Crystal	Symmetry	System	Method	out-of-plane strain normal to (0001) [%]
rhombohedral niobium titanium carbide (NbTi3C4)	R-3m	(0001) in-plane biaxial strain of +1%	LDA	-0.625